According to r²SCAN, an O atom (bonded to 4 Zn; 3.93 Å from the defect) at interstitial H (charge -1; as H on metal; nearest metals Zn at 1.6 Å, Zn at 1.7 Å, Ga at 2.7 Å, Zn at 3.0 Å and Ga at 3.5 Å) in amorphous GaZnO_x (Ga/Zn = 1/2) (remark: not checked against measurements; a learned potential made the glass; usually not the lowest form at this charge; includes a lasting rearrangement of the glass; without the cell's charged background, about 0.2 eV higher per unit of positive charge; with the core hole its sign may differ) has an initial-state O 1s core-level binding energy shift relative to the O average in the defect-free film of -0.43 eV and an initial-state O 1s core-level binding energy shift relative to the same atom in the defect-free structure of 0.04 eV. According to r²SCAN, an O atom (bonded to 4 In; 3.23 Å from the defect) at two interstitial H from a split H2 (charge 0; as one H on metal and a hydroxyl; the metals nearest to either H are In at 1.7 Å, In at 2.7 Å, In at 2.8 Å, In at 2.9 Å and In at 3.2 Å) in glassy In2O3 (remark: not checked against measurements; a learned potential made the glass; includes a lasting rearrangement of the glass; with the core hole its sign may differ) has an initial-state O 1s core-level binding energy shift relative to the O average in the defect-free film of 0.35 eV and an initial-state O 1s core-level binding energy shift relative to the same atom in the defect-free structure of 0.04 eV. According to r²SCAN, an O atom (bonded to 1 In, 2 Ga and 1 Zn; 2.82 Å from the defect) at an O vacancy (charge 0; the missing O was bonded to 2 In and 1 Zn; nearest metals In at 1.9 Å, Zn at 2.3 Å, Zn at 2.6 Å, In at 2.7 Å and Zn at 3.2 Å) in non-crystalline In–Ga–Zn oxide with [In]:[Ga]:[Zn] = 2:1:2 (remark: not checked against measurements; a learned potential made the glass; it may ionize in a larger cell; with the core hole its sign may differ) has an initial-state O 1s core-level binding energy shift relative to the O average in the defect-free film of 0.68 eV and an initial-state O 1s core-level binding energy shift relative to the same atom in the defect-free structure of 0.13 eV. At the r²SCAN level, an O atom (bonded to 1 In, 1 Ga and 1 Zn; 3.18 Å from the defect) at an O vacancy holding two H (charge +2; as one H on metal and a hydroxyl; the missing O was bonded to 1 Ga and 2 Zn; nearest metals Ga at 1.9 Å, Zn at 2.0 Å, Zn at 2.5 Å, Ga at 3.3 Å and Zn at 3.4 Å) in amorphous In-Ga-Zn oxide (In:Ga:Zn = 1:1:2) (remark: not checked against measurements; a learned potential made the glass; without the cell's charged background, about 0.2 eV higher per unit of positive charge; with the core hole its sign may differ) shows an initial-state O 1s core-level binding energy shift relative to the O average in the defect-free film of 0.10 eV and an initial-state O 1s core-level binding energy shift relative to the same atom in the defect-free structure of 0.15 eV. According to r²SCAN, an O atom (bonded to 1 Ga and 3 Zn; 3.30 Å from the defect) at an O vacancy holding one H (charge -1; as H on metal; the missing O was bonded to 1 In, 2 Ga and 1 Zn; nearest metals Zn at 1.6 Å, Ga at 2.0 Å, Ga at 2.1 Å, In at 2.5 Å and Ga at 2.9 Å) in non-crystalline In–Ga–Zn oxide with [In]:[Ga]:[Zn] = 2:3:1 (remark: not checked against measurements; a learned potential made the glass; it may ionize in a larger cell; metals trap two of the electrons, and in HSE06 such forms are almost never as stable as charge +1; without the cell's charged background, about 0.2 eV higher per unit of positive charge; with the core hole its sign may differ) has an initial-state O 1s core-level binding energy shift relative to the O average in the defect-free film of 0.21 eV and an initial-state O 1s core-level binding energy shift relative to the same atom in the defect-free structure of -0.41 eV. According to r²SCAN, an O atom (bonded to 2 Ga and 1 Zn; 3.27 Å from the defect) at an O vacancy (charge 0; the missing O was bonded to 1 Ga and 2 Zn; nearest metals Ga at 1.4 Å, Zn at 1.5 Å, Zn at 1.8 Å, Ga at 3.3 Å and Ga at 3.4 Å) in amorphous GaZnO_x (Ga/Zn = 1/1) (remark: not checked against measurements; a learned potential made the glass; with the core hole its sign may differ) has an initial-state O 1s core-level binding energy shift relative to the O average in the defect-free film of 0.13 eV and an initial-state O 1s core-level binding energy shift relative to the same atom in the defect-free structure of 0.00 eV. According to r²SCAN, an O atom (bonded to 2 In, 1 Ga and 1 Zn; to 3 In and 1 Ga without the defect; 2.18 Å from the defect) at an O vacancy (charge 0; the missing O was bonded to 2 Ga and 1 Zn; nearest metals Ga at 1.5 Å, Ga at 1.7 Å, Zn at 2.1 Å, Ga at 3.2 Å and In at 3.5 Å) in non-crystalline In–Ga–Zn oxide with [In]:[Ga]:[Zn] = 10:1:1 (remark: not checked against measurements; a learned potential made the glass; it may ionize in a larger cell; with the core hole its sign may differ) has an initial-state O 1s core-level binding energy shift relative to the O average in the defect-free film of 0.40 eV and an initial-state O 1s core-level binding energy shift relative to the same atom in the defect-free structure of 0.18 eV. At the r²SCAN level, an O atom (bonded to 1 Ga and 2 Zn; 1.79 Å from the defect) at an O vacancy holding two H (charge +2; as one H on metal and a hydroxyl; the missing O was bonded to 2 Ga and 2 Zn; nearest metals Ga at 1.9 Å, Zn at 1.9 Å, Ga at 2.4 Å, Zn at 2.5 Å and Zn at 3.3 Å) in amorphous GaZnO_x (Ga/Zn = 2/1) (remark: not checked against measurements; a learned potential made the glass; without the cell's charged background, about 0.2 eV higher per unit of positive charge; with the core hole its sign may differ) shows an initial-state O 1s core-level binding energy shift relative to the O average in the defect-free film of 0.14 eV and an initial-state O 1s core-level binding energy shift relative to the same atom in the defect-free structure of 0.73 eV.